Simulation summary

a-SiO2 with OH coverage of 4.1 nm⁻², C atom (in a molecule with no bond to the surface; bonded to 2 H and O) of intact adsorbed HCHO, coverage 0.69 × 10¹⁴ cm⁻²; r²SCAN+rVV10 (remark: one small patch, and a learned potential made the glass; the surface is metastable, as it has a lower form; at best metastable, as a reacted form is lower); bond length C-H: 1.10 Å; bond length C-O: 1.21 Å; height above the adsorbate-free surface's top heavy atom: -0.9 Å
bare β-Si3N4(10-10), C atom (in C6H6N; bonded to H and 2 C; one of 4 alike) of reacted aniline (split into C6H6N (on Si) and H (on N)), coverage 0.76 per nm²; r²SCAN+rVV10 (remark: other products may be lower); bond length C-H: 1.08 Å; shortest bond length C-C: 1.37 Å; longest bond length C-C: 1.40 Å; height above the adsorbate-free surface's top heavy atom: 2.8 Å
pristine Cu2O(111), C atom (in C2H5; bonded to 3 H and C) of reacted ZnEt2 (split into C2H5Zn (on Cu and O) and C2H5O (with O from the slab, with no bond to the surface)), coverage 0.81 × 10¹⁴ cm⁻²; r²SCAN+rVV10 (remark: another termination may be more stable; the surface is metastable, as it has a lower form; includes a rearrangement of the slab; other products may be lower); bond length C-H: 1.09 Å; bond length C-C: 1.51 Å; height above the adsorbate-free surface's top heavy atom: 3.5 Å
bare C54-TiSi2(001), C atom (bonded to H, 2 C and Zr; one of 5 alike) of intact adsorbed ZrCp(NMe2)3, coverage 0.64 per nm²; r²SCAN+rVV10 (remark: the thin slab distorts; the surface is metastable, as it has a lower form; at best metastable, as a reacted form is lower); bond length C-H: 1.08 Å; shortest bond length C-C: 1.40 Å; longest bond length C-C: 1.42 Å; bond length C-Zr: 2.64 Å; height above the adsorbate-free surface's top heavy atom: 5.1 Å
fully CH3-functionalized Si(111), one CH3 per top-layer atom, C atom (in C2H4; bonded to 2 H and C, and to C of the surface) of reacted C2H4 (turned into C3H7 (with CH3 from the slab, on Si)), coverage 0.87 × 10¹⁴ cm⁻²; r²SCAN+rVV10 (remark: other products may be lower); bond length C-H: 1.09 Å; bond length C-C: 1.52 Å; bond length C-C (to the surface): 1.52 Å; height above the adsorbate-free surface's top heavy atom: 1.1 Å
hydroxylated β-Ga2O3(010), with 5.8 terminal OH and 5.8 bridging OH per nm², C atom (in C5H7O2; bonded to H and 2 C) of reacted acetylacetone (enol) (split into C5H7O2 (on Ga) and H (on O)), coverage 0.73 per nm²; r²SCAN+rVV10 (remark: other products may be lower); bond length C-H: 1.08 Å; shortest bond length C-C: 1.40 Å; longest bond length C-C: 1.41 Å; height above the adsorbate-free surface's top heavy atom: 1.9 Å
hydroxylated wz-ZnO(0001) (5.6 μ-OH nm⁻²), C atom (in C4H10AlO; bonded to H, O and 2 C) of the adsorbed product of the step O-H* + AlMe2(OiPr) → O-AlMe(OiPr)* + CH4, coverage 0.92 × 10¹⁴ cm⁻²; r²SCAN+rVV10 (remark: the slab has an unscreened polarization field; the product may have lower forms); bond length C-H: 1.10 Å; bond length C-O: 1.44 Å; bond length C-C: 1.52 Å; height above the adsorbate-free surface's top heavy atom: 1.7 Å
Si0.5Ge0.5(100) surface with OH bound to the Si atom and H to the Ge atom of each dimer, on alternating sides of the row, C atom (in C2H5; bonded to 2 H and C, and to Si of the surface) of reacted AlEt3 (split into C4H11AlO (with OH from the slab, with no bond to the surface) and C2H5 (on Si)), coverage 0.82 × 10¹⁴ cm⁻²; r²SCAN+rVV10 (remark: one random arrangement of the alloy; other products may be lower); bond length C-H: 1.10 Å; bond length C-C: 1.53 Å; bond length C-Si (to the surface): 1.91 Å; height above the adsorbate-free surface's top heavy atom: 0.3 Å
clean (110) surface of molybdenum, C atom (in C10H24N3W; bonded to 3 H and C; one of 6 alike) of reacted W(NtBu)2(NMe2)2 (split into C10H24N3W (on Mo) and C2H6N (on Mo)), coverage 0.65 × 10¹⁴ cm⁻²; r²SCAN+rVV10 (remark: other products may be lower); bond length C-H: 1.09 Å; bond length C-C: 1.53 Å; height above the adsorbate-free surface's top heavy atom: 4.7 Å
hydroxylated bixbyite Y2O3(111) substrate with 3.1 × 10¹⁴ bridging OH groups/cm², C atom (in C2H3O2; bonded to 3 H and C) of reacted acetic acid (split into C2H3O2 (on Y) and H (on O)), coverage 0.52 × 10¹⁴ cm⁻²; r²SCAN+rVV10 (remark: other products may be lower); bond length C-H: 1.09 Å; bond length C-C: 1.51 Å; height above the adsorbate-free surface's top heavy atom: 2.5 Å
clean NiSi(010) slab (Miller indices referred to the Pnma cell with b shortest), C atom (in C2H6Pt; bonded to 3 H and Pt) of reacted Pt(MeCp)Me3 (split into C2H6Pt (on Ni and Si), C6H7 (on Ni and Si) and CH3 (on Si)), coverage 0.89 × 10¹⁴ cm⁻²; r²SCAN+rVV10 (remark: the thin slab distorts; the surface is metastable, as it has a lower form; other products may be lower); bond length C-H: 1.09 Å; bond length C-Pt: 2.10 Å; height above the adsorbate-free surface's top heavy atom: 3.1 Å
p(2×1)-O/W(110) (0.5 ML, threefold hollow), C atom (in C2H5S; bonded to 3 H and C) of reacted EtSH (split into C2H5S (on W) and H (on W)), coverage 0.88 × 10¹⁴ cm⁻²; r²SCAN+rVV10 (remark: other products may be lower); bond length C-H: 1.09 Å; bond length C-C: 1.51 Å; height above the adsorbate-free surface's top heavy atom: 2.6 Å
fluorinated m-HfO2(-111) at a coverage of 18.3 F atoms nm⁻², C atom (bonded to 2 H, C and S) of intact adsorbed BuSH, coverage 0.76 × 10¹⁴ cm⁻²; r²SCAN+rVV10 (remark: the surface is metastable, as it has a lower form; a bond of the surface opens); bond length C-H: 1.09 Å; bond length C-C: 1.52 Å; bond length C-S: 1.83 Å; height above the adsorbate-free surface's top heavy atom: 1.3 Å
pristine AlN(10-10), C atom (in C5H2F5O2; bonded to H and 2 C, and to N of the surface) of reacted hexafluoroacetylacetone (enol) (split into C5H2F5O2 (on Al and N) and F (on Al)), coverage 1.08 × 10¹⁴ cm⁻²; r²SCAN+rVV10 (remark: other products may be lower); bond length C-H: 1.10 Å; shortest bond length C-C: 1.49 Å; longest bond length C-C: 1.66 Å; bond length C-N (to the surface): 1.49 Å; height above the adsorbate-free surface's top heavy atom: 1.4 Å
hydroxylated (0001) surface of α-Al2O3 with OH coverages of 5.1 nm⁻² (terminal) and 5.1 nm⁻² (bridging), C atom (bonded to H, N and C; one of 2 alike) of intact adsorbed pyridine, coverage 0.73 × 10¹⁴ cm⁻²; r²SCAN+rVV10 (remark: a bond of the surface opens); bond length C-H: 1.08 Å; bond length C-N: 1.34 Å; bond length C-C: 1.38 Å; height above the adsorbate-free surface's top heavy atom: 0.7 Å
1 ML H(fcc)/Ru(0001), C atom (in a molecule with no bond to the surface; bonded to 2 H, C and S) of intact adsorbed HexSH, coverage 0.99 × 10¹⁴ cm⁻²; r²SCAN+rVV10; bond length C-H: 1.09 Å; bond length C-C: 1.52 Å; bond length C-S: 1.82 Å; height above the adsorbate-free surface's top heavy atom: 4.0 Å
clean (111) surface of copper, C atom (bonded to 3 H and Al) of intact adsorbed AlMe, coverage 1.14 × 10¹⁴ cm⁻²; r²SCAN+rVV10; bond length C-H: 1.09 Å; bond length C-Al: 1.94 Å; height above the adsorbate-free surface's top heavy atom: 3.8 Å
fluorinated anatase TiO2 (101) with 5.2 terminal F per nm² plus 5.2 bridging F per nm², C atom (bonded to H and 2 C) of intact adsorbed acetylacetone (enol), coverage 0.86 × 10¹⁴ cm⁻²; r²SCAN+rVV10 (remark: a bond of the surface opens); bond length C-H: 1.08 Å; shortest bond length C-C: 1.36 Å; longest bond length C-C: 1.42 Å; height above the adsorbate-free surface's top heavy atom: 1.8 Å
dimerized Ge(100) (2×1) fully covered by SH/H pairs, one per dimer, with the SH groups in line along one side of the row, C atom (in C2H5Zn; bonded to 2 H, C and Zn) of the adsorbed product of the step S-H* + ZnEt2 → S-ZnEt* + C2H6, coverage 0.78 × 10¹⁴ cm⁻²; r²SCAN+rVV10 (remark: the product may have lower forms); bond length C-H: 1.10 Å; bond length C-C: 1.53 Å; bond length C-Zn: 1.95 Å; height above the adsorbate-free surface's top heavy atom: 1.7 Å
hydroxylated hexagonal La2O3(0001) (10.0 OH/nm²), C atom (in C4H10AlO; bonded to 3 H and C; one of 2 alike) of the adsorbed product of the step O-H* + AlMe2(OiPr) → O-AlMe(OiPr)* + CH4, coverage 0.83 × 10¹⁴ cm⁻²; r²SCAN+rVV10 (remark: one of several forms of this termination; the surface is metastable, as it has a lower form; the product may have lower forms); bond length C-H: 1.09 Å; bond length C-C: 1.52 Å; height above the adsorbate-free surface's top heavy atom: 3.0 Å
clean (0001) surface of cobalt, C atom (bonded to H, C and S, and to Co of the surface; one of 2 alike) of intact adsorbed thiophene, coverage 1.19 × 10¹⁴ cm⁻²; r²SCAN+rVV10 (remark: at best metastable, as a reacted form is lower); bond length C-H: 1.08 Å; bond length C-C: 1.44 Å; bond length C-S: 1.79 Å; bond length C-Co (to the surface): 1.99 Å; height above the adsorbate-free surface's top heavy atom: 2.1 Å
bare, distorted (100) surface of cubic TaN, C atom (bonded to H, 2 C and Pt) of intact adsorbed Pt(MeCp)Me3, coverage 0.65 × 10¹⁴ cm⁻²; r²SCAN+rVV10 (remark: the thin slab distorts; the surface is metastable, as it has a lower form; partly dissociated, with a bond stretched by over 18%); bond length C-H: 1.09 Å; shortest bond length C-C: 1.40 Å; longest bond length C-C: 1.45 Å; bond length C-Pt: 2.40 Å; height above the adsorbate-free surface's top heavy atom: 3.4 Å
pristine InP(110), C atom (in CH3; bonded to 3 H, and to In of the surface) of the adsorbed product of the step AlMe3 → AlMe2* + Me*, coverage 0.68 × 10¹⁴ cm⁻²; r²SCAN+rVV10 (remark: the product may have lower forms); bond length C-H: 1.09 Å; bond length C-In (to the surface): 2.17 Å; height above the adsorbate-free surface's top heavy atom: 1.8 Å